First-principles data

DFT (PBEsol) predicts that a (112̄0)-oriented surface of rhombohedral Ag6 Cu1 (R3̄m) (t_film = 7.1 Å) has a surface energy per unit area of 1.2 J/m2.
r2SCAN meta-GGA gives tetragonal Cu1 Ni2 Zr1 (I4/mmm) a lattice parameter a of 3.819 angstrom and a unit cell dimension c of 7.282 angstrom.
GAM predicts that Se substituting for I (site 1 of 2) in CuFeBr2I2 (P1) (1 in 8) has a calculated widest band gap in the vicinity of the Fermi level of 0.296 eV and a calculated highest occupied to lowest unoccupied eigenvalue gap of 0.296 eV.
r2SCAN meta-GGA predicts that a (0 0 1)-oriented surface of orthorhombic As1 La2 Pd1 (Cmcm) (t_film = 8.7 Å) has a near-Fermi-level density of states (DOS, window half-width ≈ 0.2 eV) of 0.803 states/eV per atom.
r²SCAN+rVV10 predicts that the (110) surface of MoPtPdNi (P4mm) (5.7 Å film) has a near-Fermi-level density of states (DOS, window half-width ≈ 0.2 eV) of 0.915 states/eV per atom.
r²SCAN+SOC predicts that a (1 0 0)-oriented surface of tetragonal Ba2 Ga1 Pd1 Rh1 (P4/nmm) (t_film = 8.9 Å) (remark: doubtful: it includes the strain energy of another functional's geometry) has a surface energy per unit area of 0.7 J/m2.
r²SCAN+SOC predicts that a Zr dopant on a Sr site (Zr_Sr) (13-fold site) in tetragonal Ba1 Sr3 Zn2 (P4mm) (1-in-12 replacement) has a ΔE_sub of 1.2 eV.
HSE06 hybrid DFT predicts that a (1 0 0)-oriented surface of orthorhombic Ga1 N1 O2 Zn2 (Cmc2₁) (t_film = 9.6 Å) has a nearest-neighbor distance averaged over all atoms of 1.911 angstrom, a geometric slab thickness excluding atomic radii of 7.838 angstrom and a minimum atomic pair distance r_min of 1.875 angstrom.
HSE12s gives a neutral Ir monovacancy (V_Ir) (site 3 of 3) in tetragonal Ga1 Ge3 Ir4 Y2 (P4̄m2) (30-atom supercell) a near-Fermi-level density of states (DOS, window half-width ≈ 0.4 eV) of 0.381 states/eV per atom.
HSE06 hybrid DFT gives hexagonal Br1 Cl1 Cs1 F1 (P6₃mc) a V/N of 40 Å^3/atom.
HSE06 hybrid DFT predicts that a (1 1 0)-oriented surface of orthorhombic In1 Ni2 Zr2 (Cmmm) (t_film = 7.5 Å) has a calculated band-gap energy of 0.0 eV.
HSE06 hybrid DFT gives the (010) surface of In2Ga2N3As (Cm) (8.5 Å film) a calculated band-gap energy of 0.9 eV.
AM05 gives hexagonal In1 Pt1 Ti1 (P6̄2m) (remark: doubtful: it includes the strain energy of another functional's geometry) a formation energy from the elements of -0.6 eV atom⁻¹.
HSE06 hybrid DFT predicts that Bi2InS4I (C2/m) has a calculated Eg^dir of 2.117 eV.
PBEsol+DMFT gives rhombohedral chromium gallium carbide (R3m) a max. long-lived d moment (PM state) of 0.297 μ_B, a largest equal-time local magnetic moment of any d shell of 1.928 μ_B and a quasi-particle mass in units of the bare band mass of 1.314.
MACE-MPA-0 (machine-learned potential) predicts that monoclinic Al1 In2 N8 Sc2 Y3 (P2/m) (remark: doubtful: the cell and its end members may not have kept one structure) has a ΔH_mix relative to Y₃Sc₃In₂N₈ (P2/m) and Y₃Al₃In₂N₈ (P2/m) of 14.06 meV atom⁻¹.